DFT results

We ran DFT-PBEsol on Pb2HgSeS2 in C2/c and found that its calculated density is 8.307 g/cc, its avg. NN distance r_NN is 2.735 angstrom, its unit-cell parameter a is 7.234 angstrom, its lattice constant c is 7.212 angstrom, its lattice angle β of the conventional cell is 112.3 degrees and its average distance from the Hg site to its 6 nearest neighbors is 2.860 angstrom.

We ran DFT (r2SCAN) on monoclinic Ba₃Be₂As₄ in C2/m, No. 12 and found that its calculated density is 5.074 g/cc, its avg. NN distance r_NN is 2.657 angstrom, its unit-cell parameter a is 16.68 angstrom, its unit cell dimension b is 4.361 angstrom, its lattice constant c is 7.253 angstrom and its lattice angle β of the conventional cell is 115.2 degrees.

Measurements on unstrained HgCdC4N4S4 (I-4) find a density of 3.25 g/cm³ (calculated from X-ray cell). When tetragonal HgCdC₄N₄S₄ in I4̄, No. 82 (-3% uniaxial strain along [100]) is calculated with DFT (r2SCAN), the calculated density is 3.174 g/cc, the avg. NN distance r_NN is 1.474 angstrom, the distance from nitrogen to the closest atom in its first coordination shell is 1.166 angstrom, the longest center-to-vertex distance in the N coordination polyhedron is 1.166 angstrom and the mean lateral strain ε_lat is 1.304 %.

We ran hybrid DFT (HSE06) on Li2SrPbP2 in P-3m1 and found that its calculated density is 4.829 g/cc, its avg. NN distance r_NN is 2.725 angstrom, its unit-cell parameter a is 4.374 angstrom, its lattice constant c is 7.691 angstrom and its average distance from the P site to its 10 nearest neighbors is 3.014 angstrom.

We ran DFT (r2SCAN) on monoclinic Sr₂MnZnO₂Se₂ in Cm, No. 8 and found that its calculated density is 4.799 g/cc, its avg. NN distance r_NN is 2.189 angstrom, its unit-cell parameter a is 7.004 angstrom, its unit cell dimension b is 4.047 angstrom, its lattice constant c is 11.85 angstrom and its lattice angle β of the conventional cell is 90.08 degrees.

When BeMn3Se4 in Cm is calculated with DFT-PBEsol, the calculated density is 4.789 g/cc, the avg. NN distance r_NN is 2.358 angstrom, the unit-cell parameter a is 6.526 angstrom, the unit cell dimension b is 3.884 angstrom, the lattice constant c is 13.40 angstrom and the lattice angle β of the conventional cell is 90.15 degrees.

When tetragonal Mg₂Cd₃S₅ in I4̄m2, No. 119 is calculated with DFT (r2SCAN), the calculated density is 3.740 g/cc, the avg. NN distance r_NN is 2.488 angstrom, the unit-cell parameter a is 4.102 angstrom, the lattice constant c is 28.83 angstrom and the average distance from the S site to its 4 nearest neighbors is 2.508 angstrom.

When rhombohedral SnZrCl₆ in R3̄, No. 148 is calculated with hybrid DFT (HSE06), the calculated density is 2.998 g/cc, the avg. NN distance r_NN is 2.521 angstrom, the unit-cell parameter a is 6.670 angstrom, the lattice constant c is 18.23 angstrom and the average distance from the Cl site to its 2 nearest neighbors is 2.666 angstrom.